Simulation summary

Formula  Case  Method  Remark  Hf 4f7/2 chemical shift referenced to the substrate's own Hf 4f7/2 line [eV]  Final-state contribution to the Hf 4f7/2 core-level shift relative to the substrate peak [eV]
hydroxylated monoclinic HfO2(-111), with 2.3 terminal OH and 2.3 bridging OH per nm²  surface Hf atom (bonded to 6 O, and to N of the adsorbate; 1.5 Å below the adsorbate-free surface's top heavy atom; one of 2 alike) beside the adsorbed product of the step O-Hf(NEtMe)3* + O → O-Hf(NEtMe)2(NMeCHMe)* + OH (earlier: Hf(NEtMe)4 binds at O-H and loses NEtMe as HNEtMe), coverage 0.76 per nm²  r²SCAN ΔSCF on r²SCAN+rVV10 geometries  its lab check passed, but had no case like this; the product may have lower forms; less sure, as electrons probably drifted into a level that the hole pulls down; less sure for a transition metal in a compound  -0.17  -0.22